{"formula": "Nb2FeBa3O9", "sg": "P-3m1", "xc": "MACE-MPA-0 (machine-learned potential)", "Voigt–Reuss–Hill shear modulus [GPa]": 21.02, "E_VRH [GPa]": 59.50, "stiffness matrix element C11 [GPa]": 185.3, "stiffness matrix element C12 [GPa]": 90.68, "stiffness matrix element C13 [GPa]": 72.15, "stiffness matrix element C33 [GPa]": 214.6}